Simulation summary

LAK on r²SCAN geometries predicts that 4H-SiC:S (P63mc, [S] = 1.3×10²¹ cm⁻³, 2.78% of Si sites) (periodic array of neutral dopants, hexagonal site beside 4 C, at the undoped r2SCAN lattice, site symmetry m, no SOC) (remark: not checked against measurements; another form is close in energy, and other methods may prefer it; other states lie between the host-like edges) has a calculated bandgap from the top of the filled bands to the bottom of the empty bands in the doped cell, on the sampled k-mesh of 1.073 eV.